In3AlP2Sb2 [Pm] by BEEF-vdW -> atomic volume 29.7 Å³ per atom
Hf-Zn-In compound HfZnIn [P6_3/mmc] by MACE-MPA-0 (machine-learned potential) -> atomic volume 19.1 Å³ per atom
Hf-Ru-Rh-Ga compound HfRuRhGa [F-43m], +3% biaxial strain in the (001) plane by PBEsol -> atomic volume 15.5 Å³ per atom
Sc2Ir [I4/mmm] by HSE06 -> atomic volume 20.1 Å³ per atom